Q: What does PBE+D3(BJ) give for InGaO2 (space group No. 187)?
A: The density is 6.051 g/cm³, the mean distance to the nearest neighbour is 2.048 Å, the lattice constant a is 3.307 Å, the lattice constant c is 12.55 Å and the mean distance from the O site to its 3 nearest neighbours is 2.048 Å.

Q: What does PBE+D3(BJ) give for ZnGeN2 (space group R3m)?
A: The density is 5.896 g/cm³, the mean distance to the nearest neighbour is 1.880 Å, the lattice constant a is 3.198 Å, the lattice constant c is 15.84 Å and the mean distance from the Ge site to its first shell of neighbours is 1.785 Å.

Task: estimate the DFT (PBE) result for TiVMoSi6 (space group No. 3).
Answer: density 4.967 g/cm³, mean distance to the nearest neighbour 2.515 Å, lattice constant a 4.650 Å, lattice constant b 6.449 Å, lattice constant c 4.667 Å and β of the conventional cell 119.8 °

Task: estimate the DFT (PBE) result for OsSi (space group Pm-3m).
Answer: density 13.96 g/cm³, mean distance to the nearest neighbour 2.564 Å, lattice constant a 2.961 Å and mean distance from the Os site to its 8 nearest neighbours 2.564 Å
Experimentally, it has a density of 13.98 g/cm³ (CsCl type) and a = 2.96 Å (B2).

Task: estimate the DFT (PBEsol) result for Al4PAsSb2 (space group No. 156).
Answer: density 3.749 g/cm³, mean distance to the nearest neighbour 2.503 Å, lattice constant a 4.139 Å, lattice constant c 13.66 Å and mean distance from the Al site to its 4 nearest neighbours 2.547 Å

Task: estimate the PBE+D3(BJ) result for InScO3 (space group No. 156).
Answer: density 5.299 g/cm³, mean distance to the nearest neighbour 2.065 Å, lattice constant a 3.403 Å, lattice constant c 6.493 Å and mean distance from the In site to its 4 nearest neighbours 2.055 Å

Q: What does DFT (PBEsol) give for TaCo3 (space group P3m1) (at 5 GPa)?
A: The density is 12.91 g/cm³, the mean distance to the nearest neighbour is 2.392 Å and the shortest distance from Co to another atom is 2.255 Å.
Experiment gives TaCo3 (α, Cu3Au type, Pm-3m) at ambient pressure a density of 12.25 g/cm³ (X-ray density, metastable phase, X-ray diffraction).

Q: What does DFT (PBE) give for VWO5 (space group Pmn21)?
A: The density is 5.662 g/cm³, the mean distance to the nearest neighbour is 1.797 Å, the lattice constant a is 3.819 Å, the lattice constant b is 3.948 Å, the lattice constant c is 12.24 Å and the mean distance from the V site to its first shell of neighbours is 1.622 Å.